Calculated properties

MoNb₂Ti₄(001) slab (space group #2), 18.1 Å slab
functional: HSE
theoretical band gap: 0.00 eV

AlInBP₃(010) slab (space group #44), 7.4 Å slab
functional: GGA-PBEsol
theoretical band gap: 0.00 eV

AlAu₅(101̄0) slab (space group #189), 12.9 Å slab
functional: r²SCAN
theoretical band gap: 0.00 eV

CoFe₇(112̄0) slab (space group #187), 4.9 Å slab
functional: DFT-LDA
remark: doubtful
theoretical band gap: 0.00 eV

ZnCaAsH (space group #166)
functional: HSE
theoretical band gap: 1.53 eV

Pt₃Ba(112̄0) slab (space group #166), 9.1 Å slab
functional: HSE
theoretical band gap: 0.00 eV

SnAg₂RaSe₄(001) slab (space group #23), 8.5 Å slab
functional: HISS
theoretical band gap: 2.36 eV

NbSe2 (space group Cmcm)
functional: HSE06+D3(BJ)
theoretical band gap: 0.00 eV
experiment: NbSe2 (2H, P63/mmc): band gap 0 eV (a metal, no gap)

Ba4PtP (space group C2/c), (001) surface, 12.7 Å film
functional: GGA-PBEsol
theoretical band gap: 0.00 eV

Sc5PtIn4 (space group P4/mmm)
functional: SG4
theoretical band gap: 0.00 eV

Zn₂AuLa₃, slab model of the (110) surface, thickness t ≈ 8 Å
functional: HSE12s+SOC
theoretical band gap: 0.00 eV

Co2PtPdSi2 (space group P-4m2)
functional: OFR2
theoretical band gap: 0.00 eV